Simulation summary

We ran transition-state theory on PBEsol on a single Mo adatom at an A step (with a square microfacet) of Pd(111) (remark: the same calculation in r2SCAN+rVV10 missed its lab check on barriers; the adatom is metastable, as it's lower once it enters or rearranges the surface; functionals disagree on its spin; the prefactor is assumed, and may be tenfold off) and found that its rate per path of descending the step by exchange (25 °C) is 4.4e+07 s⁻¹, its rate per path of descending the step by exchange (100 °C) is 4.4e+08 s⁻¹, its rate per path of descending the step by exchange (250 °C) is 6.2e+09 s⁻¹ and its rate per path of descending the step by exchange (400 °C) is 2.7e+10 s⁻¹.

We ran transition-state theory on RPBE with PBEsol's prefactor on a single Sn adatom at a square-microfacet (A-type) step on the Ru(0001) surface (remark: the same calculation in r2SCAN+rVV10 missed its lab check on barriers; the prefactor is assumed, and may be tenfold off) and found that its rate per path of descending the step by exchange (25 °C) is 0.24 s⁻¹, its rate per path of descending the step by exchange (100 °C) is 88 s⁻¹, its rate per path of descending the step by exchange (250 °C) is 75000 s⁻¹ and its rate per path of descending the step by exchange (400 °C) is 3.2e+06 s⁻¹.